Simulation summary

compound, symmetry, method, "computed Eg,dir − Eg (G0W0, no excitonic effects) [eV]"
rhombohedral Nb7Sr4Na5O24, "R3, #146", G₀W₀@r²SCAN, 0.03
orthorhombic CaB4O7, "Pmn2_1, #31", G₀W₀@r²SCAN, 0.38
tetragonal HgK2F2, "I4/mmm, #139", G₀W₀@r²SCAN, 1.84
rhombohedral W2PSe4Cl3, "R3, #146", G₀W₀@r²SCAN, 0.00
monoclinic N3H20Si4Cl3, "P2, #3", G₀W₀@r²SCAN, 0.00
Ba2NiH6, C2/m, G₀W₀@r²SCAN, 0.07
monoclinic AgBa2F7, "C2/m, #12", G₀W₀@r²SCAN, 0.00
LiAl7Si2N10, P21, G₀W₀@r²SCAN, 0.17
Na3PS4, I-43m, G₀W₀@r²SCAN, 0.00
MgTi5As2O16, Cmmm, G₀W₀@r²SCAN, 0.00